Li2MoO4 (lithium molybdate) [I-4, No. 82]; r2SCAN meta-GGA; partial charge on oxygen from Bader analysis: -1.13 e
Li4Pt3O8 [P4332]; r2SCAN meta-GGA; partial charge on oxygen from Bader analysis: -1.04 e
Li8O25Tc6 [P1, No. 1]; r2SCAN meta-GGA; partial charge on oxygen from Bader analysis: -0.92 e
Li4Pd5O12 [C2/c]; r2SCAN meta-GGA; partial charge on oxygen from Bader analysis: -0.92 e
Li4Pt5O12 [P-1]; r2SCAN meta-GGA; partial charge on oxygen from Bader analysis: -0.96 e
Li3VO4 (lithium orthovanadate) [I-42m, No. 121]; r2SCAN meta-GGA; partial charge on oxygen from Bader analysis: -1.23 e
Li2PdO3 [C2/m]; r2SCAN meta-GGA; partial charge on oxygen from Bader analysis: -1.09 e
LiTcO4 (lithium pertechnetate) [P2/c, No. 13]; r2SCAN meta-GGA; partial charge on oxygen from Bader analysis: -0.90 e
Li9MoTc7O32 [Amm2]; r2SCAN meta-GGA; partial charge on oxygen from Bader analysis: -0.91 e